{"compound": "Fe3Pt4Ni2", "space_group": "C2/m, no. 12", "system": "(100) facet, thickness t = 7.8 Å", "method": "EAM (force field)", "surface energy γ [J/m²]": 2.59}
{"compound": "TiSiSb", "space_group": "P4/nmm, no. 129", "system": "(100) facet, thickness t = 5.4 Å", "method": "vdW-DF-cx", "remark": "doubtful: it includes the strain energy of another functional's geometry", "surface energy γ [J/m²]": 1.82}
{"compound": "TiW2NbO8", "space_group": "Cmm2, no. 35", "system": "(010) facet, thickness t = 10.3 Å", "method": "r2SCAN+SOC", "remark": "doubtful: it includes the strain energy of another functional's geometry", "surface energy γ [J/m²]": 1.36}
{"compound": "Cd3ZnS2Se2", "space_group": "Amm2", "system": "(010) surface, 5.3 Å film", "method": "PBEsol", "surface energy γ [J/m²]": 0.46}